CaSnZnSb2 [Cmc21, #36]; optB88-vdW; N(E) within ~0.2 eV of E_F: 0.187 states/eV per atom
ordered Cd0.75Hg0.25S0.5Se0.5 [R3m, #160], +3% biaxial strain in the (10-10) plane, other dimensions held; Stillinger-Weber (force field); strain energy E_s: 19.78 meV per atom; ⟨σ_∥⟩ (tension positive): 3.806 GPa
Sc2Zr2Ag [I4/mmm, #139]; BEEF-vdW; formation energy: -0.09 eV/atom
TiV2Sb [P42/mmc, #131]; DFT-HSE06 (remark: without LO-TO splitting); highest optical phonon frequency at Γ: 326 cm-1
ordered Ba1.5Sr0.5Ag2S3 [Cm, #8]; DFT-HSE06; cell volume per atom: 25.2 Å³/atom
Cu2ZnSiS2Se2 [Fmm2, #42], at 4 GPa; DFT-PBEsol (remark: without LO-TO splitting); highest optical phonon frequency at Γ: 477 cm-1
TiCu2 [P4/nmm, #129]; DFT-HSE06 (remark: doubtful: it includes the strain energy of another functional's geometry); formation energy: -0.05 eV/atom
Y2AgGa [P4/mmm]; PBEsol+SOC (remark: doubtful: it includes the strain energy of another functional's geometry); formation energy: -0.49 eV/atom
CsY2TlTe4 [P-6m2, #187]; MACE-MPA-0 (machine-learned potential); G_VRH: 14.80 GPa; aggregate Young's modulus Y (VRH): 37.63 GPa; C11: 46.27 GPa; C12: 17.54 GPa; C13: 17.04 GPa; C33: 51.46 GPa
TiV5Sb2 [P-4m2, #115]; MACE-MPA-0 (machine-learned potential); B_0: 153 GPa
ordered In0.125Ga0.875As [R3m, #160]; DFT-HSE06; calculated direct band gap: 0.906 eV
Ga4N2AsSb [P3m1, #156]; DFT-HSE06; N(E) within ~0.2 eV of E_F: 0.192 states/eV per atom